Computed values

A C atom (in C3H9Si; bonded to 3 H and Si; one of 3 alike) of the adsorbed product of the step N-H* + SiMe3(NMe2) → N-SiMe3* + HNMe2 on amorphous Si3N4 with areal densities of 4.3 × 10¹⁴ NH2/cm² and 4.3 × 10¹⁴ NH/cm² (coverage 0.86 per nm²) was studied in PBEsol ΔSCF on r2SCAN+rVV10 geometries (remark: its lab check passed, but had no case like this; one small patch, and a learned potential made the glass; the surface is metastable, as it has a lower form; the product may have lower forms), where its C 1s core ionization energy (relative to the vacuum level of the surface with no adsorbate, calibrated using one experimental peak) equals 288.37 eV.